Calculated properties

tetragonal Ag$_4$CuF$_6$ (space group P4/mnc) by r²SCAN+U → E$_f$ -1.32 eV per atom
V2Ga (space group I4/mmm) by DFT (r2SCAN) → E$_f$ -0.25 eV per atom
tetragonal ScFeCo$_2$C (space group P4/mmm) by DFT (r2SCAN) → E$_f$ -0.12 eV per atom
Tutton salt Rb$_2$Ni(SeO$_4$)$_2$·6H$_2$O by r²SCAN+U → E$_f$ -1.22 eV per atom
BaSrSnO4 (space group Cmcm) by DFT (r2SCAN) → E$_f$ -2.61 eV per atom
C6H24Cl6N3Sb (space group P-1) by r²SCAN+rVV10 → E$_f$ -0.49 eV per atom
triclinic C$_{13}$H$_{16}$N$_2$O$_6$ (space group P$\bar{1}$) by r²SCAN+rVV10 → E$_f$ -0.27 eV per atom
monoclinic RbTmSiSe$_4$ (space group P2$_1$/m) by r²SCAN+rVV10 → E$_f$ -1.41 eV per atom
rhombohedral In$_4$SnSe$_8$ (space group R3m) by r²SCAN+rVV10 → E$_f$ -0.61 eV per atom
tetragonal NiPdZn$_2$ (space group P4/mmm) by DFT (r2SCAN) → E$_f$ -0.39 eV per atom
orthorhombic TaRuB (space group Pbam) by DFT (r2SCAN) → E$_f$ -0.69 eV per atom
orthorhombic LaNb$_2$N$_3$ (space group Immm) by DFT (r2SCAN) → E$_f$ -1.40 eV per atom
Ca2Au3In (space group Imm2) by DFT (r2SCAN) → E$_f$ -0.68 eV per atom
orthorhombic InAl$_4$Se$_7$ (space group Pmn2$_1$) by r²SCAN+rVV10 → E$_f$ -0.86 eV per atom
tetragonal CoNi$_{12}$Rh$_3$ (space group P4/mmm) by DFT (r2SCAN) → E$_f$ 0.01 eV per atom
orthorhombic Fe$_{14}$RuIr (space group Cmmm) by DFT (r2SCAN) → E$_f$ -0.04 eV per atom